Within MACE-MPA-0 (machine-learned potential), Ti2ZrRh3 (P4/mmm) is found to have a volume of 16.0 Å³ per atom.